DFT results

formula  symmetry  case  functional  maximum distance from Ge to its first-shell neighbors [Å]
Si₄CGe₃  Amm2  uniaxially strained by +3% along [100]  DFT-PBEsol  2.442
GeF₂  Pnma  -  PBE+D3(BJ)  1.992